First-principles data

We ran G0W0@r²SCAN (with r²SCAN's spin-orbit coupling added) on n = 3 Ruddlesden–Popper Sr₄Ti₃O₁₀ and found that its calculated smallest direct gap from G0W0 with spin-orbit coupling is 4.09 eV and its calculated ΔE_g (direct minus fundamental, SOC-corrected G0W0) is 0.41 eV.
We ran G0W0@r²SCAN (with r²SCAN's spin-orbit coupling added) on InSbS in C2/m and found that its calculated smallest direct gap from G0W0 with spin-orbit coupling is 1.95 eV and its calculated ΔE_g (direct minus fundamental, SOC-corrected G0W0) is 0.36 eV.